- monoclinic GaIr$_{4}$Ta$_{3}$ (C2/m, monoclinic): r²SCAN computed band-gap energy 0.0 eV
- orthorhombic SnInAgSe$_{2}$S$_{2}$ (Imma, orthorhombic): DD-r2SCANH with spin-orbit coupling computed band-gap energy 1.3 eV
- Ti2SnO5 (Cmcm): HSE computed band-gap energy 2.4 eV
- orthorhombic AlHg$_{2}$CuTe$_{4}$ (Pmn2$_{1}$, orthorhombic): r2SCAN+rVV10 computed band-gap energy 0.5 eV
- hexagonal MoZn$_{3}$N$_{4}$ (P6$_{3}$mc, hexagonal): HSE computed band-gap energy 3.6 eV
- monoclinic Al$_{17}$P$_{18}$H$_{3}$ (Cm, monoclinic): HSE computed band-gap energy 2.2 eV
- triclinic Nb$_{5}$BiO$_{15}$ (P$\bar{1}$, triclinic): HSE computed band-gap energy 2.4 eV
- monoclinic ZnMg$_{2}$O$_{3}$ (C2/c, monoclinic): HSE computed band-gap energy 4.6 eV
- monoclinic Cd$_{2}$S$_{2}$HBr (P2$_{1}$/m, monoclinic): r2SCAN+rVV10 computed band-gap energy 2.3 eV
- monoclinic CrAl$_{16}$Pb$_{7}$Se$_{16}$S$_{16}$ (P2, monoclinic): HSEsol computed band-gap energy 2.2 eV
- orthorhombic Pt$_{3}$BaO$_{6}$ (Cmmm, orthorhombic): HSE computed band-gap energy 0.7 eV
- tetragonal HfCeO$_{4}$ (I4$_{1}$/a, tetragonal): HSE computed band-gap energy 3.6 eV
- CdCl2·H2O (C2/m): HSE computed band-gap energy 1.6 eV
- orthorhombic AlLu$_{3}$O$_{6}$ (Cmc2$_{1}$, orthorhombic): HSE computed band-gap energy 5.8 eV
- orthorhombic Ni$_{2}$Co$_{2}$N (Pmma, orthorhombic): r²SCAN computed band-gap energy 0.0 eV
- triclinic Lu$_{7}$GeNb$_{7}$WO$_{32}$ (P1, triclinic): r2SCANh computed band-gap energy 2.9 eV